Computed values

compound; space group; case; method; substitution energy [eV]
monoclinic MoSSe; Pm, #6; Sb replacing Se (SbSe) (site 2 of 4), on 1 of 8 sublattice sites; PET-OMat-S+D3(BJ) (machine-learned potential); 1.5